Computed values

compound, system, functional, remark, "ω_harm of the guest (7th highest mode, fixed host) [cm⁻¹]", "ω_harm of the guest (8th highest mode, fixed host) [cm⁻¹]"
amorphous Y2Si2O7, "one H2O molecule, at one cell's bottleneck, centred 1.05 Å from the nearest atom of the undisturbed glass, closest contact H to O 1.55 Å, at the transition state", r²SCAN+rVV10, "a learned potential made the glass; bonds of the glass change; for the intact gas, which may also react with the glass; what the saddle joins is unconfirmed; the barrier is only a lower bound for its path; a lower path may be missing", 460, 370